crystal & symmetry & theory & VB1–VB2 splitting [eV] \\
\hline
Zn2BaK2O4 & No. 12 & DFT (r2SCAN) & 0.04 \\
GaAg2BSe4 & No. 82 & DFT (r2SCAN) & 0.26 \\
ordered Mg2Ge0.5Si0.5 & No. 123 & DFT (r2SCAN) & 0.00 \\
UHgO4 & No. 65 & r2SCAN+rVV10 & 0.70 \\
V2DyK3O8 & No. 164 & DFT (r2SCAN) & 0.00 \\
Bi2Sr4O9 & No. 14 & DFT (r2SCAN) & 0.00 \\
YNd2Tl3Te6 & No. 12 & r2SCAN+rVV10 & 0.90 \\
TlFrTe2 & No. 140 & r2SCAN+rVV10 & 0.00 \\